{"formula": "polar orthorhombic hafnium dioxide", "sg": "Pca2_1", "case": "yttrium replacing hafnium (Y_Hf), charge +1, spin 1, about C1 symmetry, nucleus: O with 3 Hf at 2.13 to 2.27 Å and 1 O at 2.33 Å, with the most spin", "xc": "DD-PBE0 on HSE06 geometries", "remark": "a lower, rearranged state exists; the defect's images may have set the spin's place; the electron may be partly the host's own", "¹⁷O isotropic hyperfine coupling constant [MHz]": -25.2, "¹⁷O dipolar hyperfine coupling T (A∥ = a_iso + 2T) [MHz]": -44.2, "electric quadrupole interaction constant eQV_zz/h of O-17 [MHz]": -8.54, "integrated spin magnetization in the atom's Voronoi volume [electrons]": 0.566}
{"formula": "HfZrO4 (HZO)", "sg": "Pc", "case": "yttrium replacing zirconium complexed with yttrium replacing zirconium (Y_Zr–Y_Zr), polar orthorhombic phase, Hf and Zr in alternate (001) planes, charge -1, spin 1/2, about C1 symmetry, nucleus: O with 2 Hf at 2.10 to 2.17 Å, 1 O at 2.38 Å and 1 Y at 2.40 Å, with the most spin", "xc": "DD-PBE0 on HSE06 geometries", "remark": "this charge is never the stable one", "¹⁷O isotropic hyperfine coupling constant [MHz]": -44.8, "¹⁷O dipolar hyperfine coupling T (A∥ = a_iso + 2T) [MHz]": -102, "electric quadrupole interaction constant eQV_zz/h of O-17 [MHz]": -11.2, "integrated spin magnetization in the atom's Voronoi volume [electrons]": 0.657}